Within HSE, Y2PtO2 (I4/mmm) is found to have a calculated E_gap of 0.0 eV. Within WC, CaK₂H₃F (#71) is found to have a calculated E_gap of 3.2 eV.